freestanding (0001)-oriented film of wurtzite ZnO (P63mc, 4 cation layers thick), 2×2 periodicity, ion pairs adsorbed at 2 per 36 Å², OH⁻ on the positive side and H⁺ on the negative side by PBEsol on r2SCAN+rVV10 geometries (remark: not checked against measurements) -> surface energy γ (mean of both faces, relative to the crystal and free H2O at 0 K) 0.5 J m⁻², 0 K formation energy E$_{form}$ relative to wurtzite bulk (P63mc) and H$_{2}$O(g) 130.5 meV per cation
zincblende indium monophosphide in No. 216, vacant phosphorus site paired with a hydrogen interstitial defect (Va$_\text{P}$–H$_\text{i}$), most stable geometry for each charge state by HSE06 hybrid DFT -> algebraically smallest eigenvalue of P$_{ij}$, the elastic dipole tensor, in the 0 charge state (positive if the crystal expands) -10.8 eV, intermediate eigenvalue of the elastic dipole tensor in charge state 0 (positive for lattice expansion) -8.2 eV, highest principal component of the elastic dipole tensor, P$_{max}$ (charge state 0, positive for expansion of the host) 0.3 eV
α-AlF$_{3}$(01-12) at the hexacoordinated surface site, ligand transfer F* + SiCl4 → Cl* + SiFCl3, which hands Cl to a top Al atom (originally bonded to 6 F; already with 2 Cl in place of as many F), cell area 1.92 nm² by ωB97M-V//r2SCAN+rVV10 (remark: not checked against measurements; other bonds change too; the ligand ends on another atom) -> energy change of reaction, separated reactants to products after desorption 0.46 eV
electron-induced heterolytic dissociation As(SiH$_{3}$)$_{2}$ → As(SiH$_{3}$)⁻ + SiH$_{3}$⁺ in the gas phase by ωB97M-V//ωB97X-D3(BJ) (remark: not checked against measurements) -> thermochemical onset at 0 K 9.10 eV
near-interface Si_Ga in an a-SiO$_{2}$/a-InGaZnO$_{4}$ stack, distance from interface 1 into the amorphous InGaZnO$_{4}$: 2.5 Å by HISS (remark: one site in one model; shallow levels aren't counted) -> stable defect charge from VBM to CBM of amorphous InGaZnO$_{4}$ 1 e
the reaction SiCl2SiCl3* → SiCl3* + SiCl2* on Si-terminated PtSi(011) (axes b < a < c) by optB88-vdW//rev-vdW-DF2 (remark: the same calculation in rev-vdW-DF2 missed its lab check; the saddle is mainly another motion than the bond's breaking; further bonds break past the saddle) -> barrier height from the adsorbed reactant to the transition state 0.76 eV
an isolated pair of neutral Au and Hg atoms, lowest electronic state found, classical scattering by the repulsive part of the potential, Au striking Hg at rest, by laboratory energy by scalar-relativistic r2SCAN (remark: not checked against measurements) -> cross-section for nuclear stopping at an energy of 198 eV 606 eV Å², cross-section for nuclear stopping at an energy of 595 eV 1210 eV Å², cross-section for nuclear stopping at an energy of 1982 eV 2360 eV Å², cross-section for nuclear stopping at an energy of 5946 eV 4100 eV Å²
homogeneous gas reaction in which MoOF4 and AlCl3 swap ligands to yield MoOClF3 and AlCl2F by r2SCAN-D4//ωB97X-D3(BJ) (remark: not checked against measurements) -> reaction enthalpy ΔH$_{r}$ (298 K) -4.0 kJ/mol
the gas-phase ion-pair formation e⁻ + FeCl(CO)3 → Fe(CO)3⁺ + Cl⁻ + e⁻ by r2SCAN-D4//ωB97X-D3(BJ) (remark: not checked against measurements; a ground state's spin is unsure) -> thermochemical onset at 0 K 7.71 eV
polar orthorhombic ZrO$_{2}$ (space group 29) with a cation-site Ti fraction of 12.5%, (001) film, +2% epitaxial strain, one Zr$_{28}$Ti$_{4}$O$_{64}$ SQS supercell by DFT-LDA (remark: not checked against measurements) -> orientationally averaged static dielectric constant, clamped cell 32.2, κ along the surface normal of the film (static, fixed strain) 34.5, orientationally averaged ε$_{∞}$ 5.72, static dielectric tensor component ε$_{11}$ at fixed strain, with 1 along the long axis a 24.8, static dielectric constant along b at fixed strain 37.3, ε$_{33}$^S (static, polar axis c) 34.5
Zr-doped anatase TiO$_{2}$ (1 Zr replacing Ti per 8 f.u.), (101) film at -2% biaxial strain, space group Cm, the ideal anatase cell's axes by DFT-LDA (remark: the same calculation in r2SCAN+rVV10 missed its lab check; r2SCAN+rVV10 missed a lab check of how strain shifts anatase's soft mode) -> frequency of the a-polarised soft phonon 105 cm-1, soft-mode wavenumber along b 269 cm-1, frequency of the c-polarised soft phonon 312 cm-1, soft-mode fraction of the ionic dielectric constant along a 0.12, fractional soft-mode contribution to ε$_{ion}$ along b 0.48, soft-mode fraction of the ionic dielectric constant along c 0.23
vacant Si site near the SiO$_{2}$/Si(001) interface (structural model 3), 3.3 Å into the Si from interface 2, at a site bonded to 4 Si by HSE06 hybrid DFT (remark: one site in one model; this method missed its lab check) -> isotropic HFCC (29Si) of the atom with the largest spin population, charge state -1 -340.7 MHz
cleavage of the RhCl–F bond in gas-phase RhFCl by CCSD(T)//ωB97X-D3(BJ) (remark: not checked against measurements) -> dissociation energy at 0 K 4.05 eV
rutile TiO$_{2}$ supercell (8 formula units) with 1 Hf substituting for Ti, coherent (101) epilayer on SnO$_{2}$ substrate, SG P1, ideal rutile crystal axes by GGA-PBEsol (remark: not checked against measurements; for one orientation of the dopants; undoped rutile TiO2 comes out much too soft; includes local shifts around the defects) -> polar displacement parallel to a averaged over titanium sites 0.033 Å, mean polar displacement Δ_Ti along b 0.034 Å, average Ti polar off-centering along c 0.014 Å
H$_{3}$O⁺-assisted hydrolysis of Si(OH)F$_{2}$–CH$_{3}$ (a cluster mimicking low-k organosilica) at the Si–C bond in water, with 3 extra explicit water molecules and 1 M etchant, via an associative route by ωB97M-V/SMD//B3LYP-D4 (remark: this method missed its lab check; probably too high, as the hydronium must stay beside the bond) -> electronic part (gas phase) of the Gibbs activation barrier at 25 °C 126.9 kJ/mol, implicit-solvent correction to the activation free energy at 25 °C 11.6 kJ/mol, ZPE contribution to ΔG‡ at 25 °C -1.4 kJ/mol, thermal contribution to the activation enthalpy (excluding zero-point energy) at 25 °C -2.8 kJ/mol, entropy term (-TΔS) of the free energy barrier at 25 °C 57.0 kJ/mol
O at the Σ3 (112)[1-10] CTB in BCC Mo, interstitial solute, areal density 8.22 nm⁻² by PBEsol + Landauer transport (remark: the same calculation in r2SCAN missed its lab check on pure metals' clean boundaries; may not be converged) -> impurity-induced excess boundary resistance (resistance × area) 0.496 fΩ m², ASR (area-specific resistance) 1.14 fΩ m², mean electron reflectivity 58.7 %, Landauer G/A 0.5124 ×10¹⁵ S/m²